Calculated properties

Pt7Ni2, (11-20) film, about 7 Å thick ({211} on the underlying cubic axes), with Pd for the outermost Pt by PBEsol => density of states within about 0.2 eV of the Fermi energy 1.830 states/eV per atom, spin polarization near the Fermi level -33.20 %, largest on-site spin moment 0.875 Bohr magnetons
MnCo4Ni4 (I4/mmm), (100) surface plane, 11.1 Å thick by HSE12 => density of states within about 0.2 eV of the Fermi energy 0.144 states/eV per atom, spin polarization near the Fermi level 36.96 %, largest on-site spin moment 3.941 Bohr magnetons
VRuRhZn (F-43m), (110) surface plane, 6.3 Å thick by r2SCAN+SOC => density of states within about 0.2 eV of the Fermi energy 0.848 states/eV per atom
HfCu2In, (110) film, about 9 Å thick by HSE06 => density of states within about 0.2 eV of the Fermi energy 0.317 states/eV per atom